When the (100) V₂Pd surface (space group P4/nmm) (4.4 Å thick layer) is calculated with DFT (PBEsol), the electronic DOS in a window of about ±0.2 eV centered on the Fermi energy is 1.006 states/eV per atom.

We ran r2SCAN meta-GGA on the (11-20) surface of Ti4SiC2S (space group P-6m2) (6.2 Å film) and found that its electronic DOS in a window of about ±0.2 eV centered on the Fermi energy is 0.650 states/eV per atom.

When the (010) La₂AlSi surface (space group Pmc2₁) (18.2 Å thick layer) is calculated with DFT-LDA, the electronic DOS in a window of about ±0.2 eV centered on the Fermi energy is 1.078 states/eV per atom.

When the (001) NiAu surface (space group P4/nmm) (20.8 Å thick layer) is calculated with r2SCAN+rVV10, the electronic DOS in a window of about ±0.2 eV centered on the Fermi energy is 0.724 states/eV per atom, the spin polarisation near the Fermi level is -56.25 % and the maximum local spin moment is 0.797 Bohr magnetons.

When the (101̄0) CaCu₂Al surface (space group P6₃/mmc) (7.3 Å thick layer) is calculated with r2SCAN meta-GGA, the electronic DOS in a window of about ±0.2 eV centered on the Fermi energy is 0.572 states/eV per atom.

We ran r2SCAN meta-GGA on ScHfRhCo (space group F4̄3m) and found that its electronic DOS in a window of about ±0.2 eV centered on the Fermi energy is 0.354 states/eV per atom, its average vF is 5.565 10⁵ m/s, its spin polarisation near the Fermi level is 66.64 % and its maximum local spin moment is 1.439 Bohr magnetons.

When a film, in (001) orientation, of WCr (with a thickness of about 12 Å) is calculated with DFT (PBEsol), the electronic DOS in a window of about ±0.2 eV centered on the Fermi energy is 1.026 states/eV per atom.

We ran HSE06 hybrid DFT on a (11-20) film of RuB (about 7 Å thick, with Co for the outermost Ru) and found that its electronic DOS in a window of about ±0.2 eV centered on the Fermi energy is 0.148 states/eV per atom, its spin polarisation near the Fermi level is 12.22 % and its maximum local spin moment is 1.482 Bohr magnetons.